DFT (LDA) gives Zr4LiCu (Cmmm, #65) a density of states within about 0.2 eV of the Fermi level of 0.654 states/eV per atom.
DFT-r2SCAN predicts that Hg2Pd3 (C2/m, #12) has a volume of 17.0 Å³ per atom.